First-principles data

A Ga atom (neighbours O at 1.80, 1.88 and 1.88 Å; nearest metal Ga at 2.67 Å; 1.84 Å from the defect) with the most spin in its sphere at an O vacancy holding one H (charge 0; as H on metal; the missing O was bonded to 3 Ga; nearest metals Ga at 1.5 Å, Ga at 1.8 Å, Ga at 2.1 Å, Ga at 3.2 Å and Ga at 3.7 Å) in amorphous Ga-Zn-O with Ga:Zn = 5:1 was studied in LAK on r2SCAN geometries (remark: not checked against measurements; a learned potential made the glass; the isotropic part lacks core polarization; this form is never the stable one in HSE06), where its isotropic ⁶⁹Ga hyperfine coupling equals 1651 MHz, its principal ⁶⁹Ga hyperfine value (smallest in size) equals 1575 MHz, its principal ⁶⁹Ga hyperfine value (middle in size) equals 1576 MHz and its principal ⁶⁹Ga hyperfine value (largest in size) equals 1803 MHz.
Within LAK on r2SCAN geometries, a Ga atom (neighbours O at 1.81, 1.85, 1.85 and 1.93 Å; nearest metal Zn at 2.88 Å; 6.28 Å from the defect) at an O vacancy holding one H (charge 0; as H on metal; the missing O was bonded to 1 In, 1 Ga and 1 Zn; nearest metals Zn at 1.8 Å, In at 2.4 Å, Ga at 2.8 Å, In at 3.2 Å and Zn at 3.4 Å) in a-InGaZnO4 at a low density of 5.53 g/cm³ (remark: not checked against measurements; a learned potential made the glass; it may ionize in a larger cell; the isotropic part lacks core polarization; this form is never the stable one in HSE06) is found to have an isotropic ⁶⁹Ga hyperfine coupling of 58.9 MHz, a principal ⁶⁹Ga hyperfine value (smallest in size) of 57.2 MHz, a principal ⁶⁹Ga hyperfine value (middle in size) of 57.4 MHz and a principal ⁶⁹Ga hyperfine value (largest in size) of 62.1 MHz.